## a-Al2O3 with F coverage of 7.2 nm⁻², surface Al atom (bonded to F and 3 O; 1.6 Å below the adsorbate-free surface's top heavy atom) beside intact adsorbed HBr, surface coverage 0.90 nm⁻²
r2SCAN on r2SCAN+rVV10 geometries results
remark: one small patch, and a learned potential made the glass; the surface is metastable, as it has a lower form; a bond of the surface opens
Bader charge of Al (ground state): 2.49 e
Bader charge of Al (with the core hole, counting its charge): 2.96 e